Computed values

- monocation [Al(HO2)2(H2O)4]⁺ in water solution, octahedral, singlet, ligand bound by 2 O, protonated at O ×2; ligand, in any protonation state: peroxide: B3LYP-D4/C-PCM with no outer waters Al–O(ligand) distance 1.840 Å, min. Al–water bond length 1.949 Å, maximum Al–O(water) bond length 1.970 Å